Simulation summary

| Formula | Case | Theory | Remark | Depth of the projectile (at 1.2 fs) [Å] | Depth of the projectile (at 7.1 fs) [Å] | Depth of the projectile (at 13 fs) [Å] | Depth of the projectile (at 19.1 fs) [Å] | Depth of the projectile (at 25.5 fs) [Å] | Depth of the projectile (at 32.4 fs) [Å] |
|---|---|---|---|---|---|---|---|---|---|
| H/Si(111) at 1 ML on top Si sites with 7.8 H atoms per nm² swapped for F | one impact of a neutral 25 eV Ar atom, incident along the normal, on a line that passes 1.72 Å from F 1.6 Å above the top and 1.72 Å from Si at the top, slab at 0 K, depths below the host's highest atom, negative above it | r2SCAN molecular dynamics | the slab is thin for this impact; one trajectory, not a mean | -4.33 | -3.68 | -3.03 | -2.38 | -1.74 | -1.11 |